Computed values

Q: What does r2SCAN+rVV10 give for Am(NO3)(SO4)·3H2O in P2_1/m?
A: The n(N 2p) per atom summed over filled states is 1.8, the N 2p-band center vs. VBM (occupied states) is -9.81 eV, the n(H 1s) per atom summed over filled states is 0.3, the H 1s-band center vs. VBM (occupied states) is -8.45 eV, the n(Am 6d) per atom summed over filled states is 1.1 and the Am 6d-band center vs. VBM (occupied states) is -5.59 eV.

Task: estimate the r2SCAN result for Mg2Au3Zn5 in Cmc21.
Answer: n(Au 5d) per atom summed over filled states 9.8, centroid of the occupied Au 5d PDOS (EF = 0) -5.28 eV, n(Zn 3d) per atom summed over filled states 10 and centroid of the occupied Zn 3d PDOS (EF = 0) -7.68 eV

Q: What does r2SCAN give for Ba2Zn3In5 in P-4m2?
A: The n(In 5p) per atom summed over filled states is 2.5 and the centroid of the occupied In 5p PDOS (EF = 0) is -2.63 eV.

Task: estimate the r2SCAN result for Zr2Cr4Al3C3 in C2/c.
Answer: n(Zr 4d) per atom summed over filled states 3.0, centroid of the occupied Zr 4d PDOS (EF = 0) -3.00 eV, n(Cr 3d) per atom summed over filled states 5.1, centroid of the occupied Cr 3d PDOS (EF = 0) -2.59 eV, n(Al 3p) per atom summed over filled states 2.4 and centroid of the occupied Al 3p PDOS (EF = 0) -3.53 eV

Q: What does r2SCAN give for La2PdGe in Amm2?
A: The n(Ge 4s) per atom summed over filled states is 1.4, the centroid of the occupied Ge 4s PDOS (EF = 0) is -8.05 eV, the n(Ge 4p) per atom summed over filled states is 3.0 and the centroid of the occupied Ge 4p PDOS (EF = 0) is -1.74 eV.

Task: estimate the r2SCAN result for ZrTi2Pd4P4 in Pm.
Answer: n(P 3p) per atom summed over filled states 3.8 and centroid of the occupied P 3p PDOS (EF = 0) -4.36 eV

Q: What does r2SCAN give for Ga4Bi in Imma?
A: The n(Bi 6p) per atom summed over filled states is 2.8 and the centroid of the occupied Bi 6p PDOS (EF = 0) is -2.82 eV.

Q: What does r2SCAN give for Rh2PtGa2 in P-3m1?
A: The n(Rh 4d) per atom summed over filled states is 8.4, the centroid of the occupied Rh 4d PDOS (EF = 0) is -2.10 eV, the n(Pt 5d) per atom summed over filled states is 9.0, the centroid of the occupied Pt 5d PDOS (EF = 0) is -3.30 eV, the n(Ga 4s) per atom summed over filled states is 1.1 and the centroid of the occupied Ga 4s PDOS (EF = 0) is -7.16 eV.